DFT results

HfZrO4 (Pc), vacancy of O next to a vacancy of Zr, polar orthorhombic phase, Hf and Zr in alternate (001) planes, charge -1, spin 1/2, on the O site with 1 Hf and 2 Zr at a mean 2.11 Å, about C1 symmetry, nucleus: Zr with 7 O at 2.07 to 2.27 Å, 3.79 Å from the atom with the most spin | DD-PBE0 on HSE06 geometries (remark: this charge is never the stable one) | ⁹¹Zr quadrupole coupling constant CQ 16.2 MHz | spin density integrated over the atom's Voronoi cell 0.004 electrons
atomic O adsorbed on α-cristobalite SiO2(101) with 2.4 OSiMe3 and 2.4 OH per nm², θ = 0.61 nm⁻² | ωB97M-V//r2SCAN+rVV10 (remark: not checked against measurements; distant slab atoms move, so it may depend on the cell's size; one of several forms of this termination; at best metastable, as a reacted form is lower in r2SCAN+rVV10; a bond of the surface opens) | adsorbate binding energy Eb (more negative = stronger binding) -1.38 eV | energy of adsorption from half an isolated O2 molecule 1.30 eV
gas-phase reaction In(tBu)3 → In(tBu)2 + tBu | CCSD(T)//PBE0-D3(BJ) (remark: not checked against measurements) | bond-breaking enthalpy at 298 K 211.3 kJ mol⁻¹
Co on Pt's site in free-standing monolayer 1T-PtSe2 | r2SCAN+rVV10 | equilibrium charge state at midgap -1 e
H-terminated Si(111) with one H per top-layer Si atom, etch step (*Si)3SiCl + Cl2(g) → (*Si)2SiCl2 + *SiCl (Cl2 breaking the Si-Si back bond), periodic surface cell, 1.15 nm² in area | transition-state theory on RPBE//r2SCAN+rVV10 (remark: r2SCAN+rVV10 missed its lab check on barriers; a lower path may exist) | log10 of the rate per empty site in s⁻¹ for gas-phase reactant at 1 Torr crossing the barrier at 25 °C -19.5 | log10 of the rate per empty site in s⁻¹ for gas-phase reactant at 1 Torr crossing the barrier at 250 °C -10.1 | log10 of the rate per empty site in s⁻¹ for gas-phase reactant at 1 Torr crossing the barrier at 600 °C -4.9
amorphous InGaZnO4, H atom (neighbours Ga at 1.63 Å (which has 3 O), Zn at 1.83 Å (4 O); nearest O at 2.58 and 2.66 Å) at an O vacancy holding two H (charge +2; as one H on metal and a hydroxyl; the missing O was bonded to 1 In, 1 Ga and 1 Zn; nearest metals Zn at 1.9 Å, Ga at 2.0 Å, In at 2.5 Å, Ga at 2.7 Å and Ga at 3.1 Å) | HSE06 on r2SCAN geometries (remark: such values missed their lab check, which had only other elements; a learned potential made the glass) | ²H QCC (C_Q) 0.056 MHz | EFG asymmetry parameter η 0.55
Cl-terminated Si(001)-(2×1), reaction GeH4(g) + Cl* → GeH3* + HCl(g) (exchange with a surface group; the two bonds swap partners) at a surface Ge atom next to Si, slab model with a 2.36 nm² lateral cell | RPBE//r2SCAN+rVV10 (remark: not checked against measurements; includes a rearrangement after desorption) | maximum uphill energy along the full pathway through desorption, from any state to any later one 2.25 eV
phosphosilicate glass (PSG) with P:Si = 1:8 (Si32P4O74 model), one N2 molecule | r2SCAN+rVV10 (remark: not checked against measurements; the glass is a bond-switching model) | solution energy E_sol at the lowest-energy site (gas-phase reference, negative = bound, median over 5 simulation cells) -0.27 eV | energy of solution from the free gas into the most stable site, zero-point energy included (negative if bound, median of 5 simulation cells) -0.25 eV
IrF adsorbed on Ir(111) with a precoverage of 3.9 CO nm⁻², slab area 1.03 × 10⁻¹⁴ cm² per cell | rev-vdW-DF2 | net adsorbate charge (Bader partitioning of the electron density) -0.13 e | work-function difference between the surface with and without the adsorbate 0.24 eV | highest harmonic vibrational frequency of the adsorbate 621 cm⁻¹
TiCl4 on F-terminated wurtzite ZnO(10-10), 11.9 F per nm², coverage 0.75 per nm², reacted: split into TiCl3 (on F, O and Zn) and Cl (on Zn), 1 Ti-Cl bond opened | r2SCAN+rVV10 (remark: not checked against measurements; the surface is metastable, as it has a lower form; other products may be lower) | reactive adsorption energy E_ads vs. gas-phase adsorbate (more negative = stronger binding) -2.28 eV
cubic yttrium(III) oxide, Y monovacancy complexed with N incorporated on the O sublattice, most stable configuration of each charge state | HSE06 hybrid DFT (remark: the supercell may bias an open shell's anisotropy; not checked against measurements) | (dE_f/dε_∥)_min over orientations, (001) biaxial strain, tension positive, q = 0 -96 meV/% | (dE_f/dε_∥)_max over orientations, (001) biaxial strain, tension positive, q = 0 19 meV/% | strain derivative of the defect formation energy for uniaxial stress along [110] (tensile strain positive), charge state 0, minimum over defect orientations -65 meV/% | rate of change of the formation energy with uniaxial-stress tensile strain along [110], q = 0, highest value over orientations 80 meV/%
bare Mo(110), reaction Hf(MeCp)2Me(OMe) → Hf(MeCp)2(OMe)* + Me* (Hf(MeCp)2Me(OMe) = methoxo(methyl)bis(methylcyclopentadienyl)hafnium), 1.12 nm² cell | r2SCAN+rVV10 (remark: this method missed its lab check on barriers; crowded by its periodic images; the adsorbed molecule has a nearly broken bond) | reaction barrier from the adsorbed state 1.02 eV
amorphous multicomponent oxide with In, Ga and Zn cations in a mole ratio of 3:2:1, In atom (bonded to 4 O; to 5 O without the defect; 2.58 Å from the defect) at an O vacancy holding one H (charge +1; as H on metal; the missing O was bonded to 3 In and 1 Ga; nearest metals In at 1.9 Å, In at 2.2 Å, In at 2.6 Å, Ga at 2.7 Å and In at 3.8 Å) | r2SCAN meta-GGA (remark: such values missed their lab check, which had only other elements; a learned potential made the glass) | C_Q (e²qQ/h) of ¹¹⁵In 192 MHz | EFG asymmetry parameter η 0.76
amorphous In-Ga-Zn oxide (In:Ga:Zn = 5:1:3), O atom (bonded to 3 In and 1 Zn; 3.12 Å from the defect) (the lower in coupling of 2 such) at an O vacancy holding one H (charge +1; as H on metal; the missing O was bonded to 3 In and 1 Zn; nearest metals In at 2.0 Å, In at 2.4 Å, In at 2.5 Å, Zn at 2.9 Å and In at 3.4 Å) | HSE06 on r2SCAN geometries (remark: such values missed their lab check; a learned potential made the glass; the structure isn't a minimum in HSE06) | ¹⁷O NMR quadrupolar coupling parameter C_Q -2.87 MHz
thermal ALD of NbSi2 on Si-terminated NbSi2(10-12) from NbCp(CO)4, then SiH4, doses: 10 Pa for 2 s then 100 Pa for 10 s, with 5 s purges | a mean-field microkinetic model on rev-vdW-DF2 (worse than guessing on published processes) (remark: this model missed its lab check; the model has no sink for the precursor's carbon, so any that stays limits growth; saturation is unsure, as dense layers rebuild the surface; no growth of NbSi2, with solid SiC favoured; that may be false, as this functional puts deposition too far uphill) | net per-cycle Nb growth at 100 °C 0.00 atoms/nm² | net per-cycle Si growth at 100 °C 0.00 atoms/nm² | net per-cycle Nb growth at 200 °C 0.00 atoms/nm² | net per-cycle Si growth at 200 °C 0.00 atoms/nm² | net per-cycle Nb growth at 300 °C 0.00 atoms/nm² | net per-cycle Si growth at 300 °C 0.00 atoms/nm²
clean IrO2(110) surface with an adsorbed Ir_4 cluster, lowest-energy geometry found, no chemical reaction with the support | RPBE (remark: the same calculation in r2SCAN+rVV10 missed its lab check; may include a change of the surface itself; the thin slab distorts) | energy per atom to break the cluster up completely into isolated adatoms on the surface 1.48 eV | dissociation energy for loss of one atom as an isolated adatom 2.47 eV | energy per atom above the bulk-metal reference 1.60 eV | Eb = (E_slab + n E_atom − E_cluster/slab)/n 4.93 eV | fragmentation energy into adsorbed clusters of 2 and 2 atoms 2.01 eV
RuAl (ruthenium monoaluminide) (Pm-3m), unsupported nanowire of diameter 0.57 nm with its axis along [110], made, 8 atoms/cell, cell formula Al4Ru4 | r2SCAN meta-GGA (remark: not checked against measurements; magnetic here, unlike the bulk, perhaps spuriously) | formation energy per atom relative to the parent bulk crystal at 0 K 1.647 eV per atom | (E − E_bulk)/A at 0 K (A the nominal surface area) 2.81 J/m2
free-standing (0001) film of 8 cation layers cut from layered hexagonal (P63/mmc) AlN, orientation given in the axes of a 3.3 × 3.3 × 4.1 Å cell, both faces clean | r2SCAN on r2SCAN+rVV10 geometries (remark: not checked against measurements) | surface formation energy (mean of both faces) 0.96 J/m2 | relative energy (bulk P63mc wurtzite taken as zero) 362.4 meV per cation | energy of the crystal that it was cut from relative to the bulk wurtzite (P63mc) phase 221.8 meV per cation | absolute electrostatic potential energy difference between the vacuum regions on either side of the slab 0.00 eV
intermediate in the aqueous cleavage of the Si-H bond of Si(GeH3)3-H (a cluster model of SiGe) by HF, 3 further explicit waters, etchant at 1 mol/L, associative path; at this point: adduct | B3LYP-D4/C-PCM | Si–H_LG distance (LG: leaving group) 1.489 angstrom | d(Si–F) of the new bond 1.883 angstrom | ∠(new bond, bond to LG) 87 deg
skutterudite LaOs4P12, at the r2SCAN equilibrium geometry | r2SCAN + SOC + Boltzmann transport with a constant mean free path (remark: not checked against measurements) | orbital contribution to the transverse MR ratio (3-axis avg., B·λ = 100 T·nm) 0.81 % | orbital contribution to the transverse MR ratio (3-axis avg., B·λ = 1000 T·nm) 31 % | orbital contribution to the longitudinal magnetoresistance at Bλ = 100 T nm, averaged over x, y and z 0.55 % | orbital contribution to the longitudinal magnetoresistance at Bλ = 1000 T nm, averaged over x, y and z 22 %
SiHOC(CF3)(CHC(CF3)(O)) adsorbed on Cu(111) | rev-vdW-DF2 | net adsorbate charge (Bader partitioning of the electron density) -0.69 e | work-function difference between the surface with and without the adsorbate, one adsorbate per 1.41 nm² 0.29 eV | highest harmonic vibrational frequency of the adsorbate 3078 cm⁻¹
the third intermediate in the aqueous cleavage of the Si-Si bond of SiH(OSiH3)(SiH3)-SiH3 (a cluster model of silicon's native oxide) by F⁻, 3 further explicit waters, etchant at 1 mol/L, associative path; at this point: with the bond broken and a new group on the center | B3LYP-D4/C-PCM | Si–Si distance to the leaving group 4.301 angstrom | d(Si–F) of the new bond 1.707 angstrom | ∠(new bond, bond to LG) 134 deg
gas-phase dissociative electron attachment e⁻ + BCl2(NMe2) → BCl2 + NMe2⁻ | ωB97M-V//ωB97X-D3(BJ) (remark: not checked against measurements) | thermochemical threshold at 0 K 4.96 eV
bare Co(0001), reaction Ru(EtCp)2 → C14H17Ru* + H* (by C-H scission; Ru(EtCp)2 = bis(ethylcyclopentadienyl)ruthenium) at a full inhibitor layer of acetylacetone (enol) (bound by Hacac → C5H7O2* + ½ H2; 2.7 per nm²), 1.47 nm² cell | r2SCAN+rVV10 (remark: not checked against measurements; the inhibitors move aside, over an unknown barrier) | apparent barrier (transition state vs. separated reactants) 1.92 eV | reaction barrier from the adsorbed state 2.70 eV | change in transition-state energy due to the inhibitor (inhibited − uninhibited, most favorable site on each) 2.53 eV | reaction energy to the adsorbed products, relative to the separated reactants 0.62 eV
a-InZnO (In:Zn = 1:1), O atom (neighbours Zn at 2.02 Å (which has 4 O), In at 2.08 Å (5 O), In at 2.12 Å (5 O), In at 2.32 Å (6 O); 2.94 Å from the defect) at an O vacancy holding one H (charge +1; as H on metal; the missing O was bonded to 4 In; nearest metals In at 2.1 Å, In at 2.2 Å, In at 2.8 Å, Zn at 3.2 Å and In at 3.2 Å) | r2SCAN meta-GGA (remark: not checked against measurements; a learned potential made the glass; includes a lasting rearrangement of the glass; without the cell's charged background, about 0.2 eV higher per unit of positive charge; with the core hole its sign may differ) | initial-state ΔBE(O 1s) vs. the O mean in the defect-free film 0.14 eV | O 1s binding energy shift in the initial-state approximation, relative to the same atom without the defect 0.62 eV
CH3N(CH3)CHCH2 adsorbate on a Ni/Si-terminated NiSi(010) slab (bulk axes b < a < c) | rev-vdW-DF2 | shortest C–Si bond length between adsorbate and surface 1.94 angstrom | shortest N–Ni bond length between adsorbate and surface 2.09 angstrom | internal C-C bond length of the adsorbate 1.52 angstrom | longest C-N bond length in the adsorbate 1.52 angstrom
W (Im-3m), interstitial C at the 1/2⟨111⟩ edge dislocation, Burgers vector 1/2⟨111⟩, line along ⟨112⟩, glide plane (110), one defect per 7.7 Å of line | r2SCAN on PBEsol geometries (remark: this method missed its lab check) | segregation energy to the dislocation, sign chosen so that positive means attraction 2.18 eV
gaseous WCl2, name: tungsten dichloride | binary-encounter-Bethe (BEB) theory on Hartree-Fock orbitals with an ωB97M-V threshold (remark: not checked against measurements; Hartree-Fock's electronic state may differ from DFT's; a ground state's spin is unsure) | Maxwellian-averaged ionization rate coefficient at an electron temperature of 2 eV 3.5e-16 m³/s | Maxwellian-averaged ionization rate coefficient at an electron temperature of 3 eV 2.7e-15 m³/s | Maxwellian-averaged ionization rate coefficient at an electron temperature of 5 eV 1.7e-14 m³/s | Maxwellian-averaged ionization rate coefficient at an electron temperature of 10 eV 8.5e-14 m³/s
CoI2* dissociation to CoI* + I* on the CoAl(110) surface exposing both Al and Co | harmonic transition-state theory on r2SCAN+rVV10//rev-vdW-DF2 (remark: the same calculation in rev-vdW-DF2 missed its lab check on barriers; the energy of spin polarization is rev-vdW-DF2's; the program warned about an electronic state; may be too high, as its change with spin is borrowed; the slab's lower magnetic state isn't used) | lg(k_rev/s⁻¹) at 300 °C, site-normalised, unit coverages 7.0
amorphous multicomponent oxide with In, Ga and Zn cations in a mole ratio of 4:2:3, Zn atom (bonded to 4 O; 3.57 Å from the defect) at interstitial H (charge -1; as H on metal; nearest metals In at 1.7 Å, In at 2.4 Å, In at 3.1 Å, Zn at 3.3 Å and Zn at 3.6 Å) | LAK on r2SCAN geometries (remark: such values missed their lab check; a learned potential made the glass; usually not the lowest form at this charge) | zinc-67 quadrupolar coupling C_Q -19.5 MHz
conversion of surface-bound cyclo[CCCH2CH2CCCH2CH] to cyclo[CCCH2CHCCCHCH2] by O adatoms, with OH* as co-product, on Rh(211) | harmonic transition-state theory on RPBE//rev-vdW-DF2 | log10 of the forward rate coefficient in s⁻¹ per surface site at 200 °C, for unit coverages of the reactants -1.5 | log10 of the forward rate coefficient in s⁻¹ per surface site at 300 °C, for unit coverages of the reactants 1.0 | log10 of the forward rate coefficient in s⁻¹ per surface site at 400 °C, for unit coverages of the reactants 2.9 | lg(k_rev/s⁻¹) at 300 °C, site-normalised, unit coverages 0.1
amorphous Al2O3 with 7.2 OH per nm², reaction O-H* + Hf(NMe2)4 → O-Hf(NMe2)3* + HNMe2 (Hf(NMe2)4 = tetrakis(dimethylamido)hafnium) at a full inhibitor layer of bis(dimethylamino)dimethylsilane (bound by SiMe2(NMe2)2 + H* → SiC4H12N* + C2H7N; 1.8 per nm²), 1.11 nm² cell | HSE06-D3(BJ)//r2SCAN+rVV10 (remark: not checked against measurements; one patch of a glass that a learned potential made; the slab has a lower form) | reaction energy to the adsorbed products, relative to the separated reactants -1.05 eV | net reaction energy with reactants and products at infinite separation -0.83 eV